Bi2ScFeO6 (R3), +2% biaxial strain in the (11-20) plane
functional: PET-OMat-S (machine-learned potential)
strain energy Es: 5.056 meV atom⁻¹
average in-plane normal stress (+ tensile, − compressive): 2.924 GPa

Bi3InSe3Te3, sheet
functional: r²SCAN
remark: doubtful
conduction band minimum below the vacuum level: 4.9 eV